r2SCAN+rVV10 predicts that monoclinic carbon tetrabromide in C2/c, no. 15 (under an applied pressure of 8 GPa) has a hole mass (harmonic mean over directions) of 0.939 m_e.